DFT results

r2SCAN+U gives CsCoO3 [P63/mmc, #194] a formation energy per atom of -1.0 eV/atom. r2SCAN+rVV10 predicts that K2AuBi [Cmcm, #63] has a crystal density of 5.84 g/cm3, an energy relative to competing phases of -23 meV per atom and a cohesive energy of 2.53 eV/atom. r2SCAN+rVV10 gives NiZr2S4 [R-3m, #166] a net magnetization of 0.0 μB/atom. r2SCAN+rVV10 gives Zn3In2S6 [P3m1] an energy relative to competing phases of 81 meV per atom and a cohesive energy of 3.42 eV/atom. HSEsol gives Nb2S9 [C2, #5] a calculated band-gap energy of 2.1 eV. DFT-r2SCAN gives PdBeAs [P4/nmm, #129] a formation energy per atom of -0.2 eV/atom. DFT-r2SCAN predicts that lead metatantalate (PbTa2O6) [Amm2, #38] has a crystal density of 8.83 g/cm3, an energy relative to competing phases of 35 meV per atom and a cohesive energy of 6.71 eV/atom. DFT-r2SCAN predicts that NbMn2B4 [Immm, #71] has a crystal density of 6.58 g/cm3, an energy relative to competing phases of -14 meV per atom, a cohesive energy of 5.98 eV/atom and a Fermi-level density of states of 0.25 per eV per atom. r2SCAN+rVV10 gives AgHgBr3 [Cc, #9] a calculated band-gap energy of 1.6 eV. r2SCAN+rVV10 gives NaCuTe [C2/m, #12] a formation energy per atom of -0.6 eV/atom. DFT-r2SCAN predicts that InNbTe2 [P-6m2] has a net magnetization of 0.0 μB/atom. r2SCAN+U predicts that silver dichromate (Ag2Cr2O7) [P-1, #2] has a formation energy per atom of -1.3 eV/atom. When Ag2Cr2O7 (P-1) is measured, the formation enthalpy is -1218 kJ/mol (298 K). r2SCAN+rVV10 predicts that KPaOF4 [C2/m, #12] has a crystal density of 5.14 g/cm3, an energy relative to competing phases of 52 meV per atom and a cohesive energy of 5.82 eV/atom. DFT-PBE predicts that CaPtO3 [Cmcm] has a net magnetization of 0.0 μB/atom. DFT-r2SCAN gives Na2InSb [Fm-3m, #225] a compression modulus of 28 GPa. r2SCAN+rVV10 predicts that Pa2O3Cl4 [C2/m, #12] has a net magnetization of 0.0 μB/atom. r2SCANh gives LiTlO2 [Pmc21, #26] a net magnetization of 0.0 μB/atom. r2SCAN+rVV10 gives Rb3As [P63/mmc] a shear modulus of 6 GPa and an elastic modulus of 16 GPa. DFT-r2SCAN gives Mn3Fe2Ta2O12 [P1, #1] a formation energy per atom of -2.3 eV/atom. DFT-HSE06 gives KCu3O4 [P4/mmm, #123] a formation energy per atom of -0.8 eV/atom. DFT-r2SCAN gives LaYCu2Se4 [P3m1, #156] a crystal density of 5.73 g/cm3, an energy relative to competing phases of 62 meV per atom and a cohesive energy of 4.67 eV/atom. DFT-HSE06 predicts that AlPO4 [P6cc] has a calculated band-gap energy of 7.4 eV. Experiment gives AlPO4 (phase not stated) an optical gap of 8.1 eV. DFT-r2SCAN predicts that LiScTi2O6 [R3] has a crystal density of 3.84 g/cm3, an energy relative to competing phases of -6 meV per atom and a cohesive energy of 6.53 eV/atom. DFT-r2SCAN gives Cs2Cd3Pb [Pmma] a volume per atom of 38 Å³/atom.